Simulation summary

Q: What does LDA on r²SCAN+rVV10 geometries give for an isolated slab with 8 metal-atom layers built from bulk non-polar Pbcn HfO₂ in the (101) orientation (planes indexed using lattice constants 4.9, 5.7, 5.2 Å, after adsorption of 2 H₂O on each face of the 41 Å² cell) (remark: the same calculation in r2SCAN+rVV10 missed its lab check; the bare film is only metastable)?
A: The mean H₂O uptake energy per molecule, relative to the adsorbate-free film (negative if downhill) is -1.978 eV.